Simulation summary

ωB97X-D3(BJ) run on gaseous VH2, name: vanadium dihydride finished: center–ligand internuclear distance R(V–H) = 1.718 Å, bond angle ∠(H–V–H) = 124 deg
PBE0-D3(BJ) run on gaseous VHCl3 finished: V-L bond length (L bound through H) = 1.588 Å, shortest center-to-ligand V-Cl distance = 2.110 Å, max. V-Cl bond length (central atom to ligand) = 2.130 Å, q_IAO of the central V = 1.11 e, net atomic charge of the central vanadium atom by Bader partitioning = 1.77 e